r²SCAN run on LiSi8As3 (space group #11) finished: net magnetization = 0.00 μB/atom
r²SCAN run on Zr2Mn3Al9 (space group Cmcm) finished: E_f = -0.35 eV per atom
LAK run on BaMg8Zn7Si16P32 (space group P-4) finished: E_f = -0.47 eV per atom
the study of doping limits (r2SCAN, against HSE06's band edges) run on InGa3Sb3As (space group #31) finished: p-type Fermi-level pinning energy above the valence-band maximum = -0.92 eV, EC − EF at the n-type doping limit = -0.55 eV
r2SCAN+rVV10 run on CsRbSc2O4 (space group #187) finished: elastic shear modulus = 61 GPa, Young's modulus (Y) = 154 GPa
derived from HSE06, and from the study of a defect (r2SCAN, against HSE06's band edges, with one trapped carrier's self-interaction removed) run on wolframite-type ScTaO4 (space group #13), Mg-on-Sc substitution (Mg_Sc) finished: energy distance of the dopant acceptor level from the valence or conduction band edge, whichever is closer = 1.03 eV
r²SCAN run on PtGeSb (space group #198) finished: net magnetization = 0.00 μB/atom
r²SCAN run on LiCu5Pt6O12 (space group #10) finished: maximum local magnetic moment = 0.58 Bohr magnetons, volume magnetization μ0M = 0.01 T, abs((N_↑ − N_↓)/(N_↑ + N_↓)) at EF = 12 %, energy change from FM to the most stable non-FM ordering = -18 meV per magnetic atom
r2SCAN+rVV10 run on HfTa2O3(PO4)2F2 (space group #4) finished: ρ = 5.18 g/cc, ΔE vs. competing phases = 25 meV/atom, E_coh = 6.60 eV per atom
r²SCAN run on Tm3GaO6 (space group #36) (remark: 4f moments left out) finished: net magnetization = 0.00 μB/atom
r2SCAN+rVV10 run on Cs2TeF4 (space group #123) finished: net magnetization = 0.00 μB/atom
r²SCAN run on KZr2N3(0001) surface (space group #164) finished: work function = 1.62 eV